Formula  Space group  Case  Method  Result
NiBi2O6  P42/mnm  spins ferromagnetic  r²SCAN  theoretical band gap 0.00 eV
cubic ZnO₂  -  -  GGA-PBEsol  theoretical smallest direct gap 2.364 eV